Calculated properties

When lanthanum gold germanide (La2AuGe) [Amm2, #38] (with the lattice vectors of La2RhGe) is calculated with DFT-PBEsol, the electron-phonon coupling strength λ is 0.782 and the electron mean free path at 300 K is 2.476 nm. We ran DFT-r2SCAN on MoZn7 intermetallic [Fm-3m, #225] and found that its electron-phonon coupling strength λ is 0.279 and its electron mean free path at 300 K is 10.66 nm. When tantalum rhenium molybdenum phosphide (TaReMoP3) [Cm, #8] is calculated with DFT-r2SCAN, the electron-phonon coupling strength λ is 0.322 and the electron mean free path at 300 K is 7.580 nm. We ran DFT-r2SCAN on MnP-type nickel monosilicide [Pnma, #62] (-3% [001] uniaxial strain, lateral dimensions fixed) and found that its electron-phonon coupling strength λ is 0.218 and its electron mean free path at 300 K is 15.87 nm. We ran DFT-r2SCAN on delta-titanium nitride (shear strain of +3.6% between the [001] and [110] directions) and found that its electron-phonon coupling strength λ is 0.753 and its electron mean free path at 300 K is 3.779 nm. We ran DFT-r2SCAN on Sr2ZnAl6 [C2/m] and found that its electron-phonon coupling strength λ is 0.425 and its electron mean free path at 300 K is 8.551 nm. When nickel gallium arsenide (NiGaAs) [F-43m, #216] is calculated with DFT-r2SCAN, the electron-phonon coupling strength λ is 0.357 and the electron mean free path at 300 K is 8.242 nm. When calcium zinc aluminum silicide (CaZn2AlSi) [Imm2, #44] is calculated with DFT-r2SCAN, the electron-phonon coupling strength λ is 0.267 and the electron mean free path at 300 K is 17.67 nm. When HfTiMoPd intermetallic [F-43m, #216] (with the lattice vectors of HfTiMoCu) is calculated with DFT-PBEsol, the electron-phonon coupling strength λ is 0.121 and the electron mean free path at 300 K is 16.72 nm. We ran DFT-r2SCAN on MgScIrPt intermetallic [F-43m, #216] and found that its electron-phonon coupling strength λ is 0.083 and its electron mean free path at 300 K is 37.41 nm. When AuCu4In [F-43m] is calculated with DFT-r2SCAN, the electron-phonon coupling strength λ is 0.418 and the electron mean free path at 300 K is 10.31 nm. When Ga2Al2N3P [P3m1, #156] (ε_[1-100] = +2.4%, uniaxial) is calculated with DFT-PBEsol (remark: doubtful), the electron-phonon coupling strength λ is 0.176 and the electron mean free path at 300 K is 41.65 nm.